Computed values

We ran r2SCAN+rVV10 on aniline adsorbed on α-cristobalite SiO2(101) with 4.9 Si-CH3 per nm² (molecular adsorption, coverage 0.61 nm⁻²) (remark: not checked against measurements) and found that its adsorption energy E_ads (negative = exothermic) is -0.53 eV.

We ran rev-vdW-DF2//r2SCAN+rVV10 on SiH₂I₂ on OH/H-terminated Si(100)-(2×1), one of each per dimer, with the OH groups all on one side of the dimer row (molecular adsorption, coverage 0.85 nm⁻²) (remark: not checked against measurements) and found that its adsorption energy E_ads (negative = exothermic) is -0.50 eV.